Computed values

formula	space group	functional	remark	result
Fe3N4Ti	I-42m, no. 121	DFT (r2SCAN)	-	volume 11.2 Å3/atom
YNi2Au3	P6/mmm	DFT (r2SCAN)	-	volume 17.5 Å3/atom
B2BeC2	Pm, no. 6	the RPA on formation and cohesion (on r²SCAN's orbitals)	-	energy of formation from the elements within the RPA -0.16 eV/atom; cohesive energy E_coh from ACFDT-RPA 5.88 eV/atom
Mo3O12Tc	P1, no. 1	r²SCAN+U	-	calculated density 4.48 g/cm³; ΔE vs. competing phases 22 meV/atom; DOS at E_F 0.11 per eV per atom
CaMn2N2	P-3m1, no. 164	DFT (r2SCAN)	-	calculated bandgap energy 0.37 eV
In4SnTe3	I4/mcm, no. 140	r²SCAN+rVV10	-	formation energy -0.22 eV/atom
CuCo2Se3	Pnma	r²SCAN+rVV10	-	formation energy -0.20 eV/atom
Ga2MoO6	P21/c, no. 14	r²SCAN+rVV10	-	calculated density 5.52 g/cm³; ΔE vs. competing phases 5 meV/atom; atomisation energy per atom 5.36 eV/atom
HfLu2MgO6	P21/c, no. 14	r²SCANh	-	calculated direct band gap 6.68 eV; calculated E_gap with SO coupling 6.50 eV; calculated density 9.19 g/cm³; ΔE vs. competing phases 58 meV/atom
Be2Te3Zn	C2, no. 5	r²SCAN+rVV10	-	calculated density 5.34 g/cm³; ΔE vs. competing phases 9 meV/atom; atomisation energy per atom 3.30 eV/atom
Cu4Se4V	P-43m, no. 215	DFT (r2SCAN)	-	calculated bandgap energy 0.00 eV
Hf3O4	Cmc21, no. 36	DFT (r2SCAN)	the magnetic order is undecided	maximum magnetic moment on an individual atom 0.15 μ_B; μ_0M 0.03 T; abs((N_↑ − N_↓)/(N_↑ + N_↓)) at E_F 13 %
ordered In2.5Al0.5O2	P2/m, no. 10	DFT (r2SCAN)	-	volume 17.1 Å3/atom
Cr5LiO24Si8	P-1, no. 2	r²SCAN+U+rVV10	-	net magnetization 0.00 μ_B/atom
Co8In5Rh2Ti5	I4/mmm, no. 139	DFT (r2SCAN)	-	calculated density 8.64 g/cm³; ΔE vs. competing phases 4 meV/atom; atomisation energy per atom 4.57 eV/atom; DOS at E_F 0.28 per eV per atom
ScMoSbO6	P21	r²SCAN+rVV10	-	volume 11.3 Å3/atom
Cu4Mn3Si	P-6m2, no. 187	DFT (r2SCAN)	-	bulk modulus 119 GPa
Gd2SiO5	P21/c	DFT (r2SCAN)	-	bulk modulus 138 GPa
AlBO4V	P4122, no. 91	r²SCAN+U	-	calculated density 4.49 g/cm³; ΔE vs. competing phases 236 meV/atom
Nb3N4	C2/m	DFT (r2SCAN)	-	calculated density 6.90 g/cm³; ΔE vs. competing phases 20 meV/atom; atomisation energy per atom 6.69 eV/atom; DOS at E_F 0.17 per eV per atom
W3O5	C2/m	DFT (r2SCAN)	-	formation energy -1.83 eV/atom
AlCu5FeO13Rh5	P3m1, no. 156	r²SCAN+U	-	calculated density 6.57 g/cm³; ΔE vs. competing phases 16 meV/atom
TcFe2B	I-4	DFT (r2SCAN)	-	calculated density 8.55 g/cm³; ΔE vs. competing phases 101 meV/atom; atomisation energy per atom 5.57 eV/atom; DOS at E_F 0.56 per eV per atom
ordered Ba0.4Ca0.6O	P-3m1, no. 164	DFT (r2SCAN)	-	formation energy -2.97 eV/atom